{"compound": "undercoordinated C site (three Si neighbors, one dangling bond) to which O has been added near the boundary between SiO2 and the polar planes of 4H-SiC", "system": "in the 4H-SiC, 0.9 Å away from interface 2 with SiO2, C face (000-1)", "method": "r2SCAN", "remark": "one site in one model; a lower structure may be missing; the same calculation in HSE06 missed its lab check", "+1/0 trap level above the valence band edge of 4H-SiC [eV]": 0.24}